Simulation summary

According to r²SCAN+rVV10, P4mm BaTiO3(110) on a Pbcm CaNb2O4(100) substrate has a work per unit area to separate the interface into two free surfaces of 0.924 J/m2, a shortest nearest-neighbour distance across the interface of 2.07 angstrom and a dipole-induced potential shift at the interface of -0.0228 eV. According to r²SCAN+rVV10 with HSE06 band edges, the R-3 ZnGeO3(0001)/I4/mmm Sr4As2O(101) heterojunction has a valence-band offset (ZnGeO3 minus Sr4As2O) of -3.17 eV and a conduction-band offset (ZnGeO3 minus Sr4As2O) of -0.459 eV. At the r²SCAN+rVV10 level, R-3m KTbS2(10-14) on a R-3m BaTiF6(01-12) substrate shows a work per unit area to separate the interface into two free surfaces of 0.657 J/m2, a shortest nearest-neighbour distance across the interface of 2.19 angstrom and a dipole-induced potential shift at the interface of 0.0307 eV. At the r²SCAN+rVV10 level, P212121 BaSiO3(001) on P63mc BeO(10-10) shows a work per unit area to separate the interface into two free surfaces of 1.47 J/m2, a shortest nearest-neighbour distance across the interface of 1.65 angstrom and a dipole-induced potential shift at the interface of -2.47 eV. At the HSE06 with r²SCAN's spin-orbit shift level, MgAl2Se4/WTeS bilayer shows a computed bandgap of WTeS of 1.65 eV and a computed bandgap of MgAl2Se4 of 2.10 eV. According to r²SCAN+rVV10 with HSE06 band edges, the Cmc21 Sr2Nb2O7(010)/F-43m BeTe(110) heterojunction has a valence-band offset (Sr2Nb2O7 minus BeTe) of -3.91 eV and a conduction-band offset (Sr2Nb2O7 minus BeTe) of -2.24 eV. According to r²SCAN+rVV10 with HSE06 band edges, 1L ZrS3 contacted by TaS2 (remark: this method failed a lab check: a barrier's change between two contacts, against spectra) has an E_c − E_F at the interface of 1.35 eV and an E_F − E_v at the interface of 0.672 eV. At the r²SCAN+rVV10 with HSE06 band edges level, P63/mmc Co(0001) on P-3m1 BaMg2P2(10-11) (remark: this method failed a lab check: a barrier's change between two metals on one substrate) shows an E_c − E_F at the interface of 0.0817 eV and an E_F − E_v at the interface of 1.67 eV. According to r²SCAN+rVV10, monoclinic CaI2·2H2O (space group C2/m) has a volume per atom of 19.6 Å³ per atom. According to r2SCAN, triclinic Na7Al3O8 (sodium aluminum oxide) (space group P-1) has a modulus of elasticity in shear of 39 GPa and a Young's modulus E of 99 GPa. According to r²SCAN+rVV10 with HSE06 band edges, the P-4m2 Si3Ge(112) [diamond structure (110)]/Pbcn BiVO4(010) heterojunction has a valence-band offset (Si3Ge minus BiVO4) of 2.78 eV and a conduction-band offset (Si3Ge minus BiVO4) of 0.0562 eV. At the r²SCAN+rVV10 level, I41md NbAs(001) on I41md TaAs(001), fit 3 shows a shortest nearest-neighbour distance across the interface of 2.57 angstrom and a Φ(NbAs) − Φ(TaAs) of 0.0822 eV. According to r²SCAN+rVV10, Fm-3m TiN(100) on a Fm-3m Tl2PtCl6(100) substrate (remark: this method failed a lab check: work of separation) has a work per unit area to separate the interface into two free surfaces of 0.521 J/m2. At the HSE06 level, Zn4SeS3 (space group R3m) shows a smallest HSE06 direct gap between the first and second conduction bands near the band edge (up to 5 eV) of 1.07 eV. According to r²SCAN with HSE06 band edges, the TiSi2/Ga2AsP(001) metal-semiconductor junction (remark: this method failed a lab check: a barrier's change between two contacts on one III–V crystal; this method failed a lab check: a barrier's change between two nitrides or other such compounds on Si or Ge) has an E_c − E_F at the interface of 0.975 eV and an E_F − E_v at the interface of 0.832 eV. At the r²SCAN+rVV10 with HSE06 band edges level, the R-3m KErS2(0001)/P-3m1 SnSe2(0001) heterojunction (remark: 4f levels left out) shows a valence-band offset (KErS2 minus SnSe2) of 0.709 eV and a conduction-band offset (KErS2 minus SnSe2) of 2.64 eV. At the r²SCAN+rVV10 level, P-3m1 Ge2Sb2Te5(0001) on R-3c Al2O3(0001) shows a work per unit area to separate the interface into two free surfaces of 0.428 J/m2, a shortest nearest-neighbour distance across the interface of 2.98 angstrom and a dipole-induced potential shift at the interface of -0.675 eV. According to r²SCAN+rVV10, I4/mcm Mo5Ge3(101) on a Pnnm CuSe2(010) substrate has a work per unit area to separate the interface into two free surfaces of 2.79 J/m2, a shortest nearest-neighbour distance across the interface of 2.46 angstrom and a Φ(Mo5Ge3) − Φ(CuSe2) of -0.889 eV. According to r²SCAN+rVV10, P63/mmc Mg(0001) on I41/amd Mo2N(100), fit 3 has a work per unit area to separate the interface into two free surfaces of 2.44 J/m2, a shortest nearest-neighbour distance across the interface of 2.19 angstrom and a Φ(Mg) − Φ(Mo2N) of -0.195 eV. At the r²SCAN+rVV10 level, Fdd2 TiP2S6(100) on a Fd-3m Si(100) substrate shows a work per unit area to separate the interface into two free surfaces of 0.730 J/m2, a shortest nearest-neighbour distance across the interface of 2.17 angstrom and a dipole-induced potential shift at the interface of 0.409 eV. At the r²SCAN+rVV10 with HSE06 band edges level, Fm-3m Au(100) on P4/nmm AcOBr(001) (remark: this method failed a lab check: a barrier's change between two metals on one substrate) shows an E_c − E_F at the interface of 2.14 eV and an E_F − E_v at the interface of 3.04 eV. Experiment gives the interface of Ge with CdTe a valence band offset of 0.85 eV (Ge's edge is the higher, photoemission) and a conduction band offset of 0.08 eV (Ge's edge is the higher, amorphous Ge on cleaved CdTe, photoemission). At the r²SCAN+rVV10 with HSE06 band edges level, the F-43m CdTe(110)/Fd-3m Ge(110) heterojunction shows a valence-band offset (CdTe minus Ge) of -1.17 eV and a conduction-band offset (CdTe minus Ge) of -0.545 eV. According to r²SCAN+rVV10 with HSE06 band edges, Rh(001) on La2SiO5(−101) (X1 oxyorthosilicate structure) has an E_c − E_F at the interface of 3.07 eV. At the r²SCAN+rVV10 level, Fm-3m K2O(110) on a P-4m2 AlGaAs2(100) [zincblende (110)] substrate, coincidence cell 3 shows a work per unit area to separate the interface into two free surfaces of 1.38 J/m2, a shortest nearest-neighbour distance across the interface of 1.71 angstrom and a dipole-induced potential shift at the interface of -2.92 eV. At the r²SCAN+rVV10 with HSE06 band edges level, 1L SnSe contacted by Ag(100) (remark: this method failed a lab check: a barrier's change between two contacts, against spectra) shows an E_c − E_F at the interface of 0.580 eV and an E_F − E_v at the interface of 0.965 eV. At the r²SCAN+rVV10 with HSE06 band edges level, the Pa-3 ZnSe2(100)/R-3m Ca2PI(10-14) heterojunction shows a valence-band offset (ZnSe2 minus Ca2PI) of 0.404 eV and a conduction-band offset (ZnSe2 minus Ca2PI) of -0.268 eV. According to HSE06 with spin–orbit coupling, the interface of GaAs with In0.125Al0.1875Ga0.6875As grown on GaAs(001) has a conduction-band offset (In0.125Al0.1875Ga0.6875As minus GaAs) of 0.0319 eV, a valence-band offset (GaAs minus In0.125Al0.1875Ga0.6875As) of 0.0474 eV, a computed bandgap of GaAs of 1.30 eV and a computed bandgap of In0.125Al0.1875Ga0.6875As of 1.38 eV. At the r²SCAN+rVV10 level, MgI2 on Bi2Te2S shows an adhesion energy of 10.6 meV/Å^2, an interfacial distance of 3.81 angstrom and an interface dipole (ID) of -0.0961 eV. According to r²SCAN+rVV10, monolayer WSSe (S side down) on CoSi2(110) has an unrelaxed separation energy per unit area of 0.573 J/m2, a vertical separation d_z at the interface of 2.83 angstrom, a work function Φ of the contact of 5.04 eV and a change in E_vac after adding the 2D layer of -1.08 eV. According to r²SCAN+rVV10 with HSE06 band edges, the F-43m GaN(110)/Pbcm TlF(100) heterojunction has a valence-band offset (GaN minus TlF) of 0.323 eV and a conduction-band offset (GaN minus TlF) of -0.168 eV. At the r²SCAN+rVV10 level, F-43m ScPtSb(110) on a Pm-3m TlCl(110) substrate, coincidence cell 2 shows a work per unit area to separate the interface into two free surfaces of 1.03 J/m2, a shortest nearest-neighbour distance across the interface of 2.49 angstrom and a dipole-induced potential shift at the interface of 0.464 eV. According to r²SCAN+rVV10 with HSE06 band edges, Fm-3m Pd(100) on Pm-3m LaAlO3(100), coincidence cell 2 (remark: this method failed a lab check: a barrier's change between two metals on one substrate) has an E_c − E_F at the interface of 2.08 eV and an E_F − E_v at the interface of 2.79 eV.